HSE06 run on CsTaAs2O8 in C2/m, +0.5% biaxial strain in the (010) plane finished: calculated minimum direct energy gap = 5.095 eV, total energy per atom referenced to zero strain = -0.045 meV per atom, average of the two in-plane principal stresses (tension taken as positive) = 0.215 GPa
HSE06 run on trigonal ordered GaP0.5As0.375Sb0.125 in P3m1, no. 156 finished: calculated minimum direct energy gap = 0.456 eV
HSE06 run on tetragonal U4Te3O4 in I4/mmm, no. 139, +3% uniaxial strain parallel to [001] finished: magnetic moment = 0.91 μ_B/atom
MACE-MPA-0 (machine-learned potential) run on hexagonal Hg3Ir2Sc3 in P-62m, no. 189 (remark: without LO-TO splitting) finished: highest optical phonon frequency at Γ = 206 cm-1
HSEsol run on tetragonal InPd2Hf in P4/mmm, no. 123, -0.75% uniaxial strain parallel to [100] finished: calculated VBM–CBM gap = 0.00 eV [experiment: unstrained InPd2Hf (Heusler, Fm-3m): band gap = 0 eV (a metal, no gap)]
mBEEF run on MgCd2Sc6In3 in C2/m finished: density of electronic states g(E) within roughly 0.4 eV on either side of the Fermi level = 0.729 states/eV per atom
HISS run on tetragonal GaNiPtCu in P4/nmm, no. 129 finished: density of electronic states g(E) within roughly 0.2 eV on either side of the Fermi level = 0.215 states/eV per atom
PET-OMat-S (machine-learned potential) run on orthorhombic GaAlCuCo2Ti in Pmm2, no. 25, Pmm2-ordered, unlike-pair fraction 50% finished: E_f = -0.35 eV atom⁻¹